monoclinic TlSO2Cl (#4)
functional: r²SCAN+rVV10
calculated minimum direct band gap: 2.81 eV
calculated Eg (with SOC): 2.68 eV

SrInPuCl6 (P-31c)
functional: r²SCAN+U
principal component of the electric field gradient at the strontium site: 2.47 ×10²¹ V/m²
EFG asymmetry parameter η at the Sr site: 0.10
modulus of the strontium nuclear quadrupole coupling e²Qq/h: 18.2 MHz
highest Sr NQR frequency: 3.04 MHz
principal component of the electric field gradient at the indium site: 0.66 ×10²¹ V/m²
EFG asymmetry parameter η at the In site: 0.49

orthorhombic CeScS3 (#62)
functional: DFT (r2SCAN)
G-modulus: 38.0 GPa
Young's modulus: 98.1 GPa
negative ratio of transverse to axial strain: 0.29
density: 4.15 g/cm3
bulk modulus: 76.3 GPa
universal elastic anisotropy index: 0.33

orthorhombic YSb2 (#64)
functional: r²SCAN+rVV10
plasma energy ħω_p: 3.81 eV
Fermi velocity vF (rms): 7.89 ×10⁵ m/s
electrical resistivity times electron MFP: 31.3 ×10⁻¹⁶ Ω m²
ωp,min: 1.36 eV
highest plasma frequency ωp in any direction: 5.46 eV
ρλ product along the best axis: 17.8 ×10⁻¹⁶ Ω m²

AuSb2H4F16 (P-1)
functional: r²SCAN+rVV10
Curie–Weiss temperature: -1.3 K

clinopyroxene SrMnGe2O6
functional: r²SCAN+U
Néel temperature: 12 K
TMF: 17 K
Curie–Weiss temperature: -19 K
total magnon bandwidth W_mag: 1.9 meV
spin-wave velocity along the fastest direction: 1.4 km/s
magnon velocity (minimum): 0.41 km/s

monoclinic La6BiAs3Te2 (#12)
functional: r²SCAN+rVV10
bulk modulus B0: 65 GPa

tetragonal Fe6Ge2C (#123)
functional: DFT (r2SCAN)
magnetic moment on the carbon atom: -0.04 μB

MnCuAu (I4mm)
functional: DFT (r2SCAN)
ρλ along the worst axis: 14.0 ×10⁻¹⁶ Ω m²
transport spin polarization Pt: 50 %

CuPd2PtO6 (Cmmm)
functional: DFT (r2SCAN)
bulk modulus B0: 201 GPa

hexagonal ErHPo (#187)
functional: hybrid DFT (HSE06)
remark: 4f levels left out
calculated energy gap: 2.0 eV

orthorhombic Ba2YGeS5 (#36)
functional: r²SCAN+rVV10
principal component of the electric field gradient at the yttrium site: 5.00 ×10²¹ V/m²
EFG asymmetry parameter η at the Y site: 0.54
principal component of the electric field gradient at the germanium site: -9.16 ×10²¹ V/m²
EFG asymmetry parameter η at the Ge site: 0.54
modulus of the germanium nuclear quadrupole coupling e²Qq/h: 43.4 MHz
highest Ge NQR frequency: 7.06 MHz